Calculated properties

| Formula | System | Theory | Remark | Result |
|---|---|---|---|---|
| amorphous HfO2 (6.7 OH nm⁻²) with co-adsorbed MoOCl3 and Cl from MoOCl4 dissociation | reaction MoOCl3* + H2 → MoHOCl2* + HCl, 1.19 nm² cell, gas at 10 Pa | transition-state theory on ωB97M-V//r²SCAN+rVV10 | not checked against measurements; a lower path may exist; one patch of a glass that a learned potential made; other bonds change too; the precursor's own reaction is doubtful; the reference surface relaxed to a lower form | log10 of the reverse rate constant in s⁻¹ (250 °C) 4.2 |
| amorphous Al2O3 with 7.2 OH/nm² | reaction O-H* + HfCpCl3 → O-Hf(C5H5)Cl2* + HCl (HfCpCl3 = trichloro(cyclopentadienyl)hafnium), 1.11 nm² cell, gas at 10 Pa | transition-state theory on HSE06-D3(BJ)//r²SCAN+rVV10 | r2SCAN+rVV10 missed its lab check on sticking probabilities; a higher saddle may lie on the way; a lower path may exist; one patch of a glass that a learned potential made; other bonds change too; the slab has a lower form; with estimated vibrations | log10 of the reverse rate constant in s⁻¹ (250 °C) 9.9; log10 of the reaction probability per collision (250 °C) 0.0 |